Mo(110), with half a layer of O in threefold hollows (2×1), O atom (bonded to S) of intact adsorbed MeSO3H, coverage 0.89 per nm²
functional: r2SCAN on r2SCAN+rVV10 geometries
remark: at best metastable, as a reacted form is lower
ground-state Bader charge of O: -1.29 e
net Bader charge of the core-ionized oxygen atom, core-hole charge included: -0.74 e
change in adsorbate Bader electron population from the ground state to the core-hole state (overestimates electron transfer): 0.29